Computed values

Formula & Space group & Case & Theory & Density [g/cm³] & Cohesive energy [eV/atom] & States at Fermi level [per eV per atom] \\
\hline
Hf8Ti24N32Se & R3m, no. 160 & non-spin-polarized & DFT-r2SCAN & 7.66 & 6.67 & 0.413 \\